{"compound": "C15 ZrFe2", "space_group": "Fd-3m", "system": "neutral Zr-on-Fe antisite, 24-atom cell, Fe-rich", "method": "PBEsol", "formation energy E_f [eV]": 2.33}
{"compound": "Nb₃Se₂", "system": "neutral V_Se in a sheet, 45-atom cell, Nb-rich", "method": "SevenNet-l3i5 (machine-learned potential)", "formation energy E_f [eV]": 1.31}
{"compound": "Ta₃NbP₄", "space_group": "Imm2, No. 44", "system": "neutral V_Nb, 32-atom cell, from the pure elements", "method": "r2SCAN", "formation energy E_f [eV]": 4.83}
{"compound": "Ga2Al2As3Sb", "space_group": "Cm", "system": "neutral Ga vacancy (site 1 of 4), 48-atom cell, from the pure elements", "method": "r2SCAN", "remark": "doubtful", "formation energy E_f [eV]": 3.72}